MS-PBEl predicts that a (010) slab of GeSe [Imm2] (15.8 Å slab) (remark: doubtful: it includes the strain energy of another functional's geometry) has a surface energy per unit area of 0.10 J/m².
vdW-DF-cx predicts that a neutral O interstitial in Ba3FeSn2O9 [P-3m1] (30-atom cell, from the pure elements) (remark: doubtful: it includes the strain energy of another functional's geometry) has an energy of formation of 1.52 eV.
DD-r2SCANH predicts that a neutral cadmium monovacancy (VCd) (next to 2 S and 2 Se) in Cd3Zn2S3Se2 [Imm2] (30-atom supercell) has a calculated widest gap in the density of states around E_F of 2.272 eV and a calculated highest occupied to lowest unoccupied eigenvalue gap of 2.272 eV.
r2SCAN meta-GGA gives gold substituting for platinum (AuPt) (site 2 of 5) in Ti5Pt5Ge3Si2 [R3m] (20% Au substitution) a calculated widest gap in the density of states around E_F of 0.787 eV and a calculated highest occupied to lowest unoccupied eigenvalue gap of 0.000 eV.
MACE-MPA-0 (machine-learned potential) predicts that Pt5Ni4Cu [P4/mmm] has an average volume per atom of 13.5 Å³ per atom.
HSE06 hybrid DFT predicts that LaPtGe3 [P2/m] (remark: doubtful) has a DOS within ~0.2 eV of E_F of 0.260 states/eV per atom.
DFT (PBEsol) predicts that a (110) slab of CoNiZnGe [F-43m] (6.0 Å slab) has an electron work function of 4.89 eV.
vdW-DF-cx gives a neutral lanthanum self-interstitial (La_i) in Ba3LaAg4 [P4/mmm] (32-atom supercell) a DOS within ~0.4 eV of E_F of 0.844 states/eV per atom.